Calculated properties

ωB97M-V//PBE0-D3(BJ) run on gaseous [MoBr4]2 (remark: a ground state's spin is unsure) finished: energy of the broken-symmetry singlet relative to the quintet = 1.6 kJ/mol
ωB97M(2)//PBE0-D3(BJ) run on gaseous [MoI4]2 (remark: a ground state's spin is unsure) finished: energy of the broken-symmetry singlet relative to the quintet = 0.5 kJ/mol
ωB97M-V//PBE0-D3(BJ) run on gaseous OsO (remark: spin-orbit coupling is treated only roughly; a ground state's spin is unsure) finished: energy of the broken-symmetry singlet relative to the quintet = 9.4 kJ/mol, triplet energy relative to the quintet = 10.1 kJ/mol